Simulation summary

We ran DFT (r2SCAN) on an extra Ni atom in amorphous Nb2O5 (charge 0, mean over cells) (remark: a learned potential made the glass; charge or spin leaves the guest in some cells; an electronic state is unsure) and found that its Bader charge on the nickel (Ni) atom before migration is 0.73 e, its total magnetisation at the starting point of the migration path is 0.0 μB, its distance from Ni to its nearest atom at the start of migration is 1.91 Å and its initial-state strain energy of the glass matrix for migration is 1.32 eV.
When an O atom (neighbours In at 2.11 Å (which has 5 O), In at 2.14 Å (5 O), In at 2.25 Å (5 O), In at 2.55 Å (5 O); 2.35 Å from the defect) at an O vacancy (charge +2; the missing O was bonded to 3 In; nearest metals In at 2.2 Å, In at 2.3 Å, In at 2.4 Å, Ga at 3.6 Å and Ga at 3.8 Å) in amorphous oxide of In and Ga in the atomic ratio 3:1 is calculated with LAK ΔSCF on r2SCAN geometries (remark: not checked against measurements; a learned potential made the glass; includes a lasting rearrangement of the glass; without the cell's charged background, about 0.2 eV higher per unit of positive charge), the O 1s chemical shift in binding energy, referenced to the average of all O sites in the defect-free film is 0.72 eV.
We ran DFT (r2SCAN) on In at an Hf site in a-Hf<sub>41</sub>Si<sub>11</sub>N<sub>48</sub> (mean over sites) (remark: not checked against measurements; a learned potential made the glass; some hops differ from the host atom's; sites were chosen for an easy hop of the host's atom) and found that its binding energy to a neighboring Hf vacancy (positive = attractive) is 0.00 eV.
We ran DFT (r2SCAN) on a free-standing 0.47 nm diameter [0001] nanowire of TaSi2 in P6222 (8 atoms per repeat, as Ta3Si5) and found that its N<sub>broken</sub>/N<sub>bulk</sub> for bonds no longer than 3.13 Å in the ideal cut is 57 % and its share of atoms with fewer nearest neighbours than in the bulk (ideal cut) is 100 %.
We ran r2SCAN+rVV10 on polar o-Hf<sub>0.5</sub>Zr<sub>0.5</sub>O<sub>2</sub> co-doped on the cation sublattice with Ba (6.25%) and Nb (12.5%) (stress-free, one quasi-random Hf13Zr13Nb4Ba2O64 cell, single domain, axis 1 the long one and 3 along the polarization as counted from fluorite) (remark: not checked against measurements) and found that its elastic modulus C44 is 84 GPa, its elastic modulus C55 is 78 GPa and its elastic modulus C66 is 107 GPa.
We ran optB88-vdW//rev-vdW-DF2 on SiH<sub>4</sub>(ads) → SiH<sub>3</sub>(ads) + H(ads) on Si-terminated CoSi<sub>2</sub>(111), acac-precovered at 3.4 nm⁻² (1.49 nm² cell, acac: acetylacetonate) (remark: the same calculation in rev-vdW-DF2 missed its lab check on clean surfaces' barriers; the surface itself rearranges; the layer rearranges into a lower form than its reference; the layer has a lower arrangement that the search missed; counts from the reactant's rearranged layer; the top may be too high, as its layer is in a higher form than the reactant's) and found that its forward barrier E<sub>a</sub>,fwd, referenced to the adsorbed reactant is 1.26 eV.
When an In atom (with a share of the trapped electrons; neighbours O at 2.03, 2.11 and 2.27 Å; nearest metal In at 2.73 Å; 4.74 Å from the defect) at interstitial H (charge -1; as a hydroxyl; nearest metals Ga at 2.4 Å, Ga at 2.6 Å, Ga at 2.6 Å, In at 2.7 Å and In at 3.4 Å) in amorphous In-Ga oxide (In:Ga = 1:1) is calculated with DFT (r2SCAN) (remark: a learned potential made the glass; metals trap two of the electrons, and in HSE06 such forms are almost never as stable as charge +1), the increase in s-electron count within the atomic sphere relative to the same atom without the defect is 0.09.
When the aqueous cleavage of the Si-Si bond of SiF3-SiH2F (a cluster model of silicon) by HF2⁻ (3 further explicit waters, etchant at 1 mol/L, associative path) is calculated with ωB97M-V/SMD//B3LYP-D4 (remark: this method missed its lab check), the electronic energy of the adduct (third intermediate) referenced to the infinitely separated reactants is -105.1 kJ/mol, the electronic energy of the fourth transition state relative to the separated reactants (Si-Si breaks and H transfer) is -44.0 kJ/mol and the relative electronic energy of the product complex (separated reactants set to zero) is -254.9 kJ/mol.
When the product complex of the gas-phase protolysis PtF6 + (CH3)2NNH2 → Pt(CH3N(CH3)NH)F5 + HF (triplet) is calculated with PW6B95-D3(BJ)//ωB97X-D3(BJ) (remark: not checked against measurements; strong spin-orbit coupling is left out), the enthalpy relative to the separated reactants at 298 K is -393.0 kJ/mol.
We ran ωB97X-D3(BJ) on the transition state of the gas-phase protolysis ZrCl4 + (CH3)2NNH2 → Zr(CH3N(CH3)NH)Cl3 + HCl (singlet path) and found that its modulus of the imaginary frequency ω‡ is 116 cm^-1 and its sum of Hirshfeld charges on the atoms of the first reactant is -0.18 e.
We ran r2SCAN+rVV10 on the reaction N (adatom) + P (top layer) → N (top layer) + P (adatom) (incorporation of an adatom) on bare InP(110) surface (1.47 nm² cell) and found that its mean adatom–host bond distance for nitrogen is 1.83 Å.
When a surface Ti atom (bonded to 8 Si, and to N of the adsorbate; 0.1 Å above the adsorbate-free surface's top heavy atom) beside reacted ZrCp(NMe2)3 (split into C9H17N2Zr (on Si and Ti) and C2H6N (on Ti)) on bare C54-TiSi2(001) (coverage 0.64 per nm²) is calculated with RPBE ΔSCF on r2SCAN+rVV10 geometries (remark: its lab check passed, but had no case like this; the thin slab distorts; the surface is metastable, as it has a lower form; other products may be lower), the Ti 2p3/2 relative binding energy (substrate line set to zero) is 0.70 eV.
We ran r2SCAN+rVV10 on an adsorbed Ni monomer on compressively strained Ag(111) (1.5%, biaxial) (remark: not checked against measurements) and found that its adatom migration barrier for hopping in the most favourable direction is 0.067 eV.
When the recoil ejection of O from the surface of fluorinated monoclinic ZrO<sub>2</sub>(001) surface with 7.5 bridging fluorine atoms per square nanometre (kick along the outward normal to the O atom, which has 3 O-Zr bonds to the surface and lies 1.75 Å below the highest atom, 1.07 nm² cell at 0 K) is calculated with r2SCAN+rVV10 on r2SCAN geometries (remark: not checked against measurements), the energy to remove a neutral O atom to infinity without relaxation is 9.74 eV.
We ran r2SCAN+rVV10 on the etch step (*Ge)(*GeH)GeH2 + H(g) → (*GeH)GeH3 + *Ge• (H• breaking the Ge-Ge back bond; once the site has reacted with 1 H2) on Ge(110), with one H on each top Ge atom (1.36 nm² cell) (remark: this method missed its lab check on barriers; no saddle was found; semilocal DFT tends to lower or remove radicals' barriers) and found that its E<sub>a</sub> from the initial state of the path is 0.00 eV.
When interstitially incorporated Ni in H-containing amorphous SiOCN (11% H) (charge 0, mean over cells) is calculated with DD-PBE0 on r2SCAN geometries (remark: not checked against measurements; the glass is a bond-switching model; an electronic state is unsure; a lower path may be missing), the activation barrier for moving 10 Å from the ground-state site is 2.60 eV.